Formula  Functional  E_f [eV atom⁻¹]
L21 Cu2InLu  DFT (r2SCAN)  -0.34